Calculations on Zn3Sb2 [P-1] with PBEsol yield a DOS near E_F (about ±0.2 eV) of 0.041 states/eV per atom.
With r2SCAN, we obtain for Sc2RhZn [P4/mmm] a DOS near E_F (about ±0.2 eV) of 0.564 states/eV per atom and a ⟨v_F⟩ of 4.786 10⁵ m/s.
With HSE06, we obtain for the (100) surface of HfGeS [P4/nmm] (5.4 Å film) a DOS near E_F (about ±0.2 eV) of 0.464 states/eV per atom.
Calculations on CsNaSb(100) surface [I4/mmm] (10.9 Å film) with PBEsol yield a DOS near E_F (about ±0.2 eV) of 0.707 states/eV per atom.
Calculations on the (100) surface of Ag4In5 [C2/m] (5.0 Å film) with HSE06 yield a DOS near E_F (about ±0.2 eV) of 0.397 states/eV per atom.
With HISS, we obtain for Sr2Au3Ga6(10-10) surface [P-62m] (13.6 Å film) a DOS near E_F (about ±0.2 eV) of 0.298 states/eV per atom.
With r2SCAN, we obtain for a film, in (10-10) orientation, of FePt2 (about 15 Å thick, with Mn for the outermost Fe) a DOS near E_F (about ±0.2 eV) of 0.542 states/eV per atom, a spin polarization near the Fermi level of -24.91 % and a maximum site-projected spin moment of 4.211 μ_B.
Calculations on a two-dimensional structure of 1T-NbTe2 (4 layers) with r2SCAN+D3(BJ) yield a DOS near E_F (about ±0.2 eV) of 0.627 states/eV per atom.